Calculated properties

compound & symmetry & functional & E$_{form}$ [eV per atom] \\
\hline
FeNi & Pmma & MACE-MPA-0 (machine-learned potential) & -0.03 \\